Simulation summary

MoZr2Se3Te3 (P3m1) was studied in r2SCAN+rVV10, where its formation energy equals -0.97 eV per atom.
BiAsTe3 (P21/m) was studied in PET-OMat-S (machine-learned potential), where its formation energy equals -0.08 eV per atom.
the rubidium barium platinum oxide Rb2BaPtO4 (I-4m2) was studied in DFT (r2SCAN) (remark: doubtful: a missing or small moment may come from starting with too little spin, or none), where its formation energy equals -1.55 eV per atom.
Within DFT (r2SCAN), the strontium lanthanum niobium oxide SrLa2NbO6 (R-3) is found to have a formation energy of -3.31 eV per atom.
the silver indium selenide AgInSe2 (R-3m) was studied in MACE-MPA-0 (machine-learned potential), where its formation energy equals -0.35 eV per atom. As measured, AgInSe2 (I-42d) has a formation enthalpy of -241.8 kJ/mol.
Within hybrid DFT (HSE06), the europium copper arsenide EuCuAs (P4/nmm) (remark: doubtful: it includes the strain energy of another functional's geometry) is found to have a formation energy of -0.86 eV per atom.
Within DFT (PBEsol), Cd2STe (P4/mmm) is found to have a formation energy of -0.30 eV per atom.
Within DFT-LDA, the molybdenum iron cobalt germanide MoFeCoGe (F-43m) is found to have a formation energy of -0.04 eV per atom.
the magnesium lead sulfide Mg3Pb4S7 (R-3m) was studied in hybrid DFT (HSE06), where its formation energy equals -0.91 eV per atom.
Within DFT-LDA, Zr2CrHf2Mn (Cmcm) (remark: doubtful: it includes the strain energy of another functional's geometry) is found to have a formation energy of 0.05 eV per atom.
Within SevenNet-0 (machine-learned potential), the cesium indium selenide CsInSe (P4/nmm) is found to have a formation energy of -0.76 eV per atom.
the Ag-Cd compound AgCd5 (I4/mcm) was studied in PET-MAD-S 1.6 (machine-learned potential), where its formation energy equals 0.00 eV per atom.
Ti3MoRh2 (P-3m1) was studied in AM05 (remark: doubtful: it includes the strain energy of another functional's geometry), where its formation energy equals -0.64 eV per atom.
Within MS2, thortveitite-type In2Si2O7 (remark: doubtful: it includes the strain energy of another functional's geometry) is found to have a formation energy of -2.41 eV per atom.
Within DFT (PBEsol), the V-Ru-Ni compound V2RuNi3 (P4/mmm) is found to have a formation energy of -0.07 eV per atom.
Within MACE-MPA-0 (machine-learned potential), BiSbSi2O7 (C2) is found to have a formation energy of -2.25 eV per atom.